TiRh3 on ZnO(10-10) by r2SCAN with HSE06 band edges (remark: this method failed its lab check) → Schottky barrier height for electrons -0.11 eV, Schottky barrier height for holes 2.61 eV